{"compound": "CuPt2FeO4", "space_group": "C2/m, No. 12", "system": "(010) plane strained biaxially by +3%", "method": "DFT-PBE", "a [Å]": 12.64, "lattice parameter b [Å]": 2.759, "c lattice constant [Å]": 5.399, "density [g/cm³]": 10.26, "nearest-neighbor distance averaged over all atoms [Å]": 1.975, "minimum first-shell distance around Fe [Å]": 1.921}